First-principles data

isolated Y atom on substrate-free 1H-WS2 single layer with two side-by-side through-thickness S divacancies
functional: rev-vdW-DF2 on r²SCAN+rVV10 geometries
remark: not checked against measurements; a trap on the path costs more to leave
barrier to pass through the sheet from where it lands: 3.77 eV

amorphous InGaZnO4 quenched at 270 K/ps, Ga atom (neighbours O at 1.81, 1.85 and 1.92 Å; nearest metal Ga at 3.10 Å; 1.89 Å from the defect) with the most spin in its sphere at an O vacancy (charge +1; the missing O was bonded to 1 In, 1 Ga and 2 Zn; nearest metals Ga at 1.9 Å, In at 2.2 Å, Zn at 2.4 Å, Zn at 2.6 Å and Ga at 3.4 Å)
functional: HSE06 on r²SCAN geometries
remark: a learned potential made the glass; this form is never the stable one in HSE06
net s spin on the atom (in its PAW sphere): 0.108 electrons
net p spin on the atom (in its PAW sphere): 0.105 electrons
net d spin on the atom (in its PAW sphere): 0.007 electrons